Simulation summary

formula & space group & system & experiment & method & remark & result \\
\hline
Au2CuAl & I-4m2 & - & - & SevenNet-l3i5 (machine-learned potential) & without LO-TO splitting & highest zone-center phonon frequency 173 cm-1 \\
W2Ge3 & I4/mmm & - & - & GGA-PBEsol & - & volume 15 Å³/atom \\
wurtzite ZnO & P63mc & +0.75% uniaxial strain along [0001] & - & MACE-MPA-0 (machine-learned potential) & - & energy relative to the unstrained cell 0.315 meV/atom; uniaxial stress, positive in tension 1.092 GPa \\
zinc-blende CdTe & - & +3% uniaxial strain along [001] & unstrained CdTe (F-43m): band gap 1.56 eV (0 K) & GW (G₀W₀@PBE) & - & calculated smallest direct gap 1.344 eV \\